DFT results

According to HSE06, a neutral F-site vacancy (site 2 of 6) in triclinic K2AsHF6 in P1, #1 (30-atom supercell) has a calculated max. energy gap near EF of 2.803 eV, a calculated electronic gap between occupied and empty levels of 2.803 eV, a M_tot per cell of 1 Bohr magnetons and a maximum local spin moment of 0.203 Bohr magnetons.
At the optPBE-vdW level, a neutral Mn vacancy in a sheet of Mg2MnI6 (36-atom cell, from the pure elements) (remark: doubtful: it includes the strain energy of another functional's geometry) shows a formation energy E_f of 2.40 eV.
According to r²SCAN+rVV10, Ni substituting for Mg in zinc-blende MgSe in F-43m (1 in 27) (remark: doubtful: the run may have ended in a false, metastable or unconverged electronic or spin state) has an energy of substitution of 3.43 eV.
At the PBEsol level, a neutral La-site vacancy in orthorhombic barium lanthanum oxide (BaLa2O4) in Cmcm, #63 (28-atom supercell) shows a calculated max. energy gap near EF of 3.097 eV and a calculated electronic gap between occupied and empty levels of 0.000 eV.
According to r2SCAN, a neutral Au-site vacancy (8-fold site) in tetragonal Sr2Au3Ga4Bi intermetallic in P-4m2, #115 (30-atom supercell) has a DOS near EF (about ±0.4 eV) of 0.340 states/eV per atom.
According to r2SCAN, substitutional Zr on the La site in monoclinic sodium lanthanum bismuth telluride (Na2LaBiTe4) in P2/m, #10 (1 in every 4 substituted) has a unit-cell parameter a of 7.861 Å, a b-axis lattice constant of 4.522 Å, a lattice parameter c of 7.954 Å, a doped-site bond distance d_avg, averaged over the 6 nearest neighbours of 2.999 Å and a relative change in mean atomic volume of -1.890 %.
At the EAM (force field) level, monoclinic Ti3Pt5Ag4 intermetallic in Cm, #8 shows a K0 of 150 GPa.
According to vdW-DF-cx, monoclinic Sn6Ge14As in Cm, #8 (intermediate pair) has a DOS near EF (about ±0.4 eV) of 0.221 states/eV per atom.
According to HSE06, substitutional As on the Si site (site 5 of 8) in monoclinic GeSi4C2 in Cm, #8 (1 in every 24 substituted) has a DOS near EF (about ±0.4 eV) of 0.143 states/eV per atom.
According to AM05, monoclinic ordered TiTa0.5Nb0.5Co2Al2 in Cm, #8 (remark: doubtful: it includes the strain energy of another functional's geometry) has a formation energy referenced to the Amm2 phases of TiTaCo2Al2 and TiNbCo2Al2 of -0.304 meV/atom.
At the r2SCAN level, HfV2Ga4 in I4/mmm shows a DOS near EF (about ±0.2 eV) of 0.337 states/eV per atom.
According to HSE12s, rhombohedral ordered In0.6Al0.4P0.2Sb0.8 in R3m, #160 has a calculated bandgap energy of 0.24 eV.
At the r²SCAN+D4 level, a (010)-oriented surface of monoclinic ordered Cd0.8Hg0.2S0.6Te0.4 in Cm, #8 (film thickness 4.3 Å) shows a surface energy γ of 0.34 J/m2.
At the PBEsol level, a neutral Ni-on-Co antisite in CoNi in P-3m1 (36-atom cell) shows a DOS near EF (about ±0.4 eV) of 1.096 states/eV per atom, a spin polarization near EF of -63.82 %, a M_tot per cell of 40.1 Bohr magnetons and a maximum local spin moment of 1.690 Bohr magnetons.
At the r2SCAN level, the (100) surface of ZrTi3Nb3 in P21/m (13.3 Å film) shows a surface energy γ of 2.08 J/m2.
At the TPSS level, Sc4SnGeO4 in Cmmm (remark: doubtful: it includes the strain energy of another functional's geometry) shows a ΔEf of -2.49 eV atom⁻¹.
At the r²SCAN+D3(BJ) level, diindium pentatelluride(I) in Cc, #9 shows a ΔEf of -0.31 eV atom⁻¹. When In2Te5 (phase not stated) is measured, the formation enthalpy is -175.3 kJ/mol (298.15 K).
According to HSE06, a (010)-oriented surface of orthorhombic AgYSrSTe2 in Cmcm, #63 (film thickness 21.4 Å) has an average nearest-neighbor distance ⟨dNN⟩ of 2.756 Å, a slab thickness between the outermost nuclei of 19.80 Å and a min. internuclear distance of 2.575 Å.
At the r2SCAN level, Cu substituting for Rh (site 1 of 2) in NbRh in Pmma (1 in 12) shows a DOS near EF (about ±0.4 eV) of 0.840 states/eV per atom.
According to PBEsol+D3(BJ), tetragonal AuAsO4 in I-4, #82 has a hole effective mass (harmonic mean over directions) of 3.425 m0.
At the BEEF-vdW level, a neutral N-site vacancy (3-fold site) in monoclinic SrGeN2 in P21/c, #14 (32 atoms per supercell, pure elements as reference) (remark: doubtful: it includes the strain energy of another functional's geometry) shows a formation energy E_f of 1.93 eV.
According to WC, a (110)-oriented surface of cubic zirconium rhodium arsenide (ZrRhAs) in F-43m, #216 (film thickness 8.5 Å) has a calculated smallest valence-to-conduction band gap at the same k-point of 0.216 eV.
According to r²SCAN+D3(BJ)-ATM, neutral antisite vanadium on the Cu sublattice (2-fold site) in monoclinic BaH2Cu3V2O10 in C2/m, #12 (36 atoms per supercell, pure elements as reference) (remark: not the ground state) has a formation energy E_f of -4.17 eV.
At the rMS-RPBEl level, orthorhombic TaRhCu2Ni2 intermetallic in Imm2, #44 shows a ΔEf of -0.20 eV atom⁻¹.
According to PBEsol, Hf2AlSi2 in Immm (remark: without LO-TO splitting) has a highest optical phonon frequency at Γ of 452 cm⁻¹.
According to r2SCAN, Pb substituting for In in Zr5In2Sn in I4/mcm (1 in 8) has a unit-cell parameter a of 7.590 Å, a lattice parameter c of 12.72 Å, a doped-site bond distance d_avg, averaged over the 9 nearest neighbours of 3.012 Å and a relative change in mean atomic volume of 0.275 %.
According to r2SCAN, monoclinic ordered ZnSn0.75Si0.25P2 in C2, #5 has an average distance d_avg from Zn to the 4 nearest atoms of 2.380 Å.
According to HSE06, a neutral Pd-site vacancy (next to 4 Nb and 8 Pd) in tetragonal NbPd6Zn intermetallic in P4/mmm, #123 (32 atoms per supercell, pure elements as reference) (remark: doubtful: it includes the strain energy of another functional's geometry) has a formation energy E_f of 2.06 eV.
At the PBEsol level, a neutral Y-site vacancy in trigonal yttrium copper aluminum germanide (Y3CuAl3Ge2) in P31m, #157 (27 atoms per supercell, pure elements as reference) shows a formation energy E_f of 3.20 eV.
At the SCAN+rVV10 level, orthorhombic Pt2MoSiGe2 in Pmc21, #26 shows a DOS near EF (about ±0.4 eV) of 0.227 states/eV per atom.
At the SOGGA level, a (100)-oriented surface of tetragonal hafnium nickel germanide (HfNiGe2) in P4/nmm, #129 (film thickness 7.6 Å) (remark: doubtful: it includes the strain energy of another functional's geometry) shows a surface energy γ of 1.93 J/m2.
According to r²SCAN+SOC, NbW2 in P-3m1 has a DOS near EF (about ±0.2 eV) of 0.409 states/eV per atom.